First-principles data

Calculations on a parallel-plate capacitor of wurtzite-type AlN(0001) with both Ir(110) plates grounded (8 cation planes in the film, lattice mismatch taken up by straining the fcc iridium, sharp-interface monodomain model) with PBEsol on r2SCAN+rVV10 geometries (remark: not checked against measurements) yield an out-of-plane electric field in the film (negative if it opposes the polarization) of -2.7 MV/cm.

Calculations on a shorted capacitor of polar (Pca21) Hf0.5Zr0.5O2 (001) between B-ended TiB2(0001) electrodes (8 cation planes thick, ordered alloy, AlB2-type TiB2 strained to fit the film, abrupt single-domain model, polarization counted from cubic fluorite) with TASK on r2SCAN+rVV10 geometries (remark: not checked against measurements) yield an out-of-plane electric field in the film (negative if it opposes the polarization) of 4.2 MV/cm.

With PBEsol in Quantum ESPRESSO on r2SCAN+rVV10 geometries, we obtain for a shorted capacitor of polar (Pca21) ZrO2 (001) between W-ended WN(0001) electrodes (8 cation planes thick, NiAs-type WN strained to fit the film, abrupt single-domain model, polarization counted from cubic fluorite) (remark: not checked against measurements; the electrode is strained by up to 6.8%) an out-of-plane electric field in the film (negative if it opposes the polarization) of -0.1 MV/cm.

With TASK on r2SCAN+rVV10 geometries, we obtain for a short-circuited metal-ferroelectric-metal capacitor of P4mm BaTiO₃(001) with SrO-terminated SrRuO₃(001) as the metal (17 cation planes thick, ending in TiO2, cubic perovskite SrRuO3 strained to fit the film, abrupt single-domain model, with Zr in place of all the outermost cations at its top interface, polarized toward the top interface) (remark: not checked against measurements) an out-of-plane electric field in the film (negative if it opposes the polarization) of -1.9 MV/cm.

Calculations on a short-circuited Al(111)/HfO₂(111)/Al(111) capacitor with the film in the ferroelectric Pca2_1 phase (single-domain film of 6 cation layers, sharp interfaces, fcc Al electrodes strained to the film lattice, P relative to cubic fluorite) with TASK on r2SCAN+rVV10 geometries (remark: not checked against measurements) yield an out-of-plane electric field in the film (negative if it opposes the polarization) of 1.5 MV/cm.

Calculations on an MFM capacitor of tetragonal (P4mm) KNbO₃ (001) with its Ni-terminated NiAl(001) top and bottom electrodes shorted (tFE = 17 cation layers, KO-terminated, NiAl (CsCl type) strained to the FE lattice, sharp interfaces, single domain) with r2SCAN+rVV10 (remark: not checked against measurements; a band edge is near the Fermi level in r2SCAN+rVV10, so carriers may spill into the film) yield an out-of-plane electric field in the film (negative if it opposes the polarization) of -2.8 MV/cm.

With RPBE on r2SCAN+rVV10 geometries, we obtain for a parallel-plate capacitor of wurtzite-type Al₀.₆₇Sc₀.₃₃N(0001) with both Ir(110) plates grounded (8 cation monolayers, chemically ordered with zigzag rows of the minor cation, single-domain state, abrupt contacts to fcc Ir strained onto the film) (remark: not checked against measurements) an out-of-plane electric field in the film (negative if it opposes the polarization) of -3.5 MV/cm.

With PBEsol on r2SCAN+rVV10 geometries, we obtain for a polar Pca2_1 Hf₀.₅Zr₀.₅O₂(111) slab between the W faces of two WN(0001) electrodes shorted together (6 cation layers thick, ordered alloy, NiAs-type WN strained to match the film, abrupt interfaces, single domain, polarization relative to cubic fluorite) (remark: not checked against measurements) an out-of-plane electric field in the film (negative if it opposes the polarization) of 3.9 MV/cm.

With LDA on r2SCAN+rVV10 geometries, we obtain for an MFM capacitor at 0 V (ferroelectric: tetragonal P4mm BaTiO₃ (001), both electrodes: Pt (001)) (16 cation layers, TiO₂-terminated bottom and BaO-terminated top, fcc Pt strained to match the film, abrupt interfaces, single domain, polarization up after spontaneous reversal from down) (remark: not checked against measurements; a band edge may be pinned at the Fermi level) an out-of-plane electric field in the film (negative if it opposes the polarization) of 1.7 MV/cm.

With TASK on r2SCAN+rVV10 geometries, we obtain for a shorted capacitor of polar (Pca21) Hf0.5Zr0.5O2 (111) between Ru(0001) electrodes (6 cation planes thick, ordered alloy, hcp Ru strained to fit the film, abrupt single-domain model, polarization counted from cubic fluorite, with 1/2 O removed and 1/2 N added for each outermost cation at its top interface, polarized toward the top interface) (remark: not checked against measurements) an out-of-plane electric field in the film (negative if it opposes the polarization) of -1.3 MV/cm.

With TASK on r2SCAN+rVV10 geometries, we obtain for a short-circuited WN(0001)/Al₀.₆₇Sc₀.₃₃N(0001)/WN(0001) capacitor with a wurtzite film and W-terminated electrodes (8 cation layers, cation-ordered alloy with the minority species in zigzag chains, NiAs-structured WN strained into lattice match with the film, sharp-interface monodomain model) (remark: not checked against measurements) an out-of-plane electric field in the film (negative if it opposes the polarization) of 5.9 MV/cm.

Calculations on a wurtzite-type Al₀.₆₇Sc₀.₃₃N(0001) layer contacted on both sides by grounded TiN(001) electrodes (8 cation layers thick, ordered alloy with minority cations in zigzag chains, rock-salt TiN strained to match the film, abrupt interfaces, single domain) with TASK on r2SCAN+rVV10 geometries (remark: not checked against measurements; the electrode is strained by up to 5.6%; a band edge is near the Fermi level in r2SCAN+rVV10, so carriers may spill into the film) yield an out-of-plane electric field in the film (negative if it opposes the polarization) of -7.1 MV/cm.

With RPBE on r2SCAN+rVV10 geometries, we obtain for a wurtzite-type AlN(0001) layer contacted on both sides by grounded CoSi₂(110) electrodes (ferroelectric thickness 8 cation layers, mismatch strain applied to fluorite-phase CoSi₂, abrupt junctions, one domain) (remark: not checked against measurements) an out-of-plane electric field in the film (negative if it opposes the polarization) of 6.1 MV/cm.

With LDA on r2SCAN+rVV10 geometries, we obtain for a zero-bias MIM junction of FE Hf₀.₅Zr₀.₅O₂(111) (Pca2_1) with Co(0001) on both sides (single-domain ordered-alloy slab with 6 cation planes, hexagonal close-packed cobalt strained to match it, abrupt contacts, P = 0 for cubic fluorite) (remark: not checked against measurements) an out-of-plane electric field in the film (negative if it opposes the polarization) of -0.1 MV/cm.

With LDA on r2SCAN+rVV10 geometries, we obtain for a shorted capacitor of wurtzite Al0.67Sc0.33N (0001) between Pt(111) electrodes (16 cation planes thick, ordered alloy with zigzag chains of the rarer cation, fcc Pt strained to fit the film, abrupt single-domain model) (remark: not checked against measurements) an out-of-plane electric field in the film (negative if it opposes the polarization) of 0.8 MV/cm.

With PBEsol on r2SCAN+rVV10 geometries, we obtain for a shorted capacitor of wurtzite Al0.67Sc0.33N (0001) between Au(111) electrodes (8 cation planes thick, ordered alloy with zigzag chains of the rarer cation, fcc Au strained to fit the film, abrupt single-domain model) (remark: not checked against measurements; an electrode reconstructed) an out-of-plane electric field in the film (negative if it opposes the polarization) of -3.6 MV/cm.

Calculations on a parallel-plate capacitor of wurtzite-type Al₀.₆₇Sc₀.₃₃N(0001) with both Mo(110) plates grounded (8 cation planes thick, ordered alloy with zigzag chains of the rarer cation, bcc Mo strained to fit the film, abrupt single-domain model, with 2/3 N added for each outermost cation at its top interface, polarized toward the top interface) with r2SCAN+rVV10 (remark: not checked against measurements) yield an out-of-plane electric field in the film (negative if it opposes the polarization) of 3.3 MV/cm.

Calculations on a shorted capacitor of polar (Pca21) Hf0.5Zr0.5O2 (001) between W(110) electrodes (8 cation planes thick, ordered alloy, bcc W strained to fit the film, abrupt single-domain model, polarization counted from cubic fluorite, with Ti in place of all the outermost cations at its top interface, polarized away from the top interface) with LDA on r2SCAN+rVV10 geometries (remark: not checked against measurements) yield an out-of-plane electric field in the film (negative if it opposes the polarization) of 0.5 MV/cm.

Calculations on an MFM capacitor at 0 V (ferroelectric: tetragonal P4mm PbTiO₃ (001), both electrodes: V (001)) (16 cation planes thick, ending in TiO2 below and PbO above, bcc V strained to fit the film, abrupt single-domain model, polarized toward the top interface) with LDA on r2SCAN+rVV10 geometries (remark: not checked against measurements; the electrode is strained by up to 7.9%; carriers spilled into the film in r2SCAN+rVV10, so barriers and fields reflect a pinned band edge, not the interface) yield an out-of-plane electric field in the film (negative if it opposes the polarization) of 0.2 MV/cm.

Calculations on an MFM capacitor at 0 V (ferroelectric: tetragonal P4mm BaTiO₃ (001), both electrodes: Fe (001)) (single-domain BaO-terminated slab, 17 cation layers thick, bcc Fe constrained to the slab's in-plane lattice, abrupt contacts) with PBEsol on r2SCAN+rVV10 geometries (remark: not checked against measurements; sensitive to the k-mesh; carriers spilled into the film in r2SCAN+rVV10, so barriers and fields reflect a pinned band edge, not the interface) yield an out-of-plane electric field in the film (negative if it opposes the polarization) of -0.1 MV/cm.

With PBEsol on r2SCAN+rVV10 geometries, we obtain for a shorted parallel-plate capacitor made of (0001)-oriented WZ Al₀.₇₅Sc₀.₂₅N and (111)-oriented, tantalum-terminated TaN electrodes (8 cation layers thick, ordered alloy with minority cations in zigzag chains, rock-salt TaN strained to match the film, abrupt interfaces, single domain) (remark: not checked against measurements; an electrode reconstructed) an out-of-plane electric field in the film (negative if it opposes the polarization) of 1.1 MV/cm.

Calculations on a short-circuited metal-ferroelectric-metal capacitor of P4mm PbTiO₃(001) with RuO₂-terminated SrRuO₃(001) as the metal (ferroelectric thickness 9 cation layers, PbO terminal planes, cubic perovskite SrRuO₃ contacts strained to match the film, ideally abrupt interfaces, one domain) with PBEsol on r2SCAN+rVV10 geometries (remark: not checked against measurements; the film is so thin that its interfaces distort its middle; a band edge may be pinned at the Fermi level) yield an out-of-plane electric field in the film (negative if it opposes the polarization) of -3.5 MV/cm.

With r2SCAN+rVV10, we obtain for a zero-bias MIM junction of FE HfO₂(001) (Pca2_1) with Ta(110) on both sides (8-cation-layer film, bcc-Ta strained to the film lattice, abrupt monodomain model, polarization referenced to the cubic fluorite phase) (remark: not checked against measurements) an out-of-plane electric field in the film (negative if it opposes the polarization) of 2.7 MV/cm.

With r2SCAN+rVV10, we obtain for a zero-bias MIM junction of FE Hf₀.₅Zr₀.₅O₂(001) (Pca2_1) with Mo(110) on both sides (8 cation planes thick, ordered alloy, bcc Mo strained to fit the film, abrupt single-domain model, polarization counted from cubic fluorite, with 1/2 O removed for each outermost cation at its top interface, polarized away from the top interface) (remark: not checked against measurements) an out-of-plane electric field in the film (negative if it opposes the polarization) of -0.2 MV/cm.

With TASK on r2SCAN+rVV10 geometries, we obtain for a polar Pca2_1 HfO₂(111) slab between the N faces of two WN(0001) electrodes shorted together (monodomain ferroelectric 6 cation layers thick, NiAs-phase WN strained to be commensurate with it, sharp interfaces, zero of polarization at cubic fluorite) (remark: not checked against measurements; the electrode is strained by up to 5.0%; an electrode reconstructed) an out-of-plane electric field in the film (negative if it opposes the polarization) of 6.1 MV/cm.

With TASK on r2SCAN+rVV10 geometries, we obtain for an MFM capacitor at 0 V (ferroelectric: tetragonal P4mm BaTiO₃ (001), both electrodes: Rh (001)) (17 cation planes thick, ending in BaO, fcc Rh strained to fit the film, abrupt single-domain model) (remark: not checked against measurements) an out-of-plane electric field in the film (negative if it opposes the polarization) of 1.1 MV/cm.

Calculations on a shorted capacitor of polar (Pca21) ZrO2 (111) between Al(111) electrodes (6 cation planes thick, fcc Al strained to fit the film, abrupt single-domain model, polarization counted from cubic fluorite) with RPBE on r2SCAN+rVV10 geometries (remark: not checked against measurements) yield an out-of-plane electric field in the film (negative if it opposes the polarization) of 0.7 MV/cm.

Calculations on a short-circuited metal-ferroelectric-metal capacitor of P4mm PbTiO₃(001) with SrO-terminated SrNbO₃(001) as the metal (ferroelectric thickness 17 cation layers, TiO₂ terminal planes, cubic perovskite SrNbO₃ contacts strained to match the film, ideally abrupt interfaces, one domain) with r2SCAN+rVV10 (remark: not checked against measurements; sensitive to the k-mesh; carriers spilled into the film in r2SCAN+rVV10, so barriers and fields reflect a pinned band edge, not the interface) yield an out-of-plane electric field in the film (negative if it opposes the polarization) of -1.6 MV/cm.

With PBEsol on r2SCAN+rVV10 geometries, we obtain for a parallel-plate capacitor of wurtzite-type GaN(0001) with both Rh(111) plates grounded (8 cation planes in the film, lattice mismatch taken up by straining the fcc rhodium, sharp-interface monodomain model) (remark: not checked against measurements) an out-of-plane electric field in the film (negative if it opposes the polarization) of 0.9 MV/cm.

Calculations on a zero-bias MIM junction of FE ZrO₂(001) (Pca2_1) with Cu(111) on both sides (single-domain film of 8 cation layers, sharp interfaces, fcc Cu electrodes strained to the film lattice, P relative to cubic fluorite) with PBEsol on r2SCAN+rVV10 geometries (remark: not checked against measurements) yield an out-of-plane electric field in the film (negative if it opposes the polarization) of 1.6 MV/cm.

Calculations on a shorted capacitor of wurtzite AlN (0001) between Co-ended CoAl(001) electrodes (8 cation planes thick, CsCl-type CoAl strained to fit the film, abrupt single-domain model) with PBEsol on r2SCAN+rVV10 geometries (remark: not checked against measurements) yield an out-of-plane electric field in the film (negative if it opposes the polarization) of -3.0 MV/cm.

Calculations on an MFM capacitor at 0 V (ferroelectric: tetragonal P4mm KNbO₃ (001), both electrodes: Pt (001)) (17 cation planes thick, ending in NbO2, fcc Pt strained to fit the film, abrupt single-domain model) with RPBE on r2SCAN+rVV10 geometries (remark: not checked against measurements; sensitive to the k-mesh; carriers spilled into the film in r2SCAN+rVV10, so barriers and fields reflect a pinned band edge, not the interface) yield an out-of-plane electric field in the film (negative if it opposes the polarization) of -1.4 MV/cm.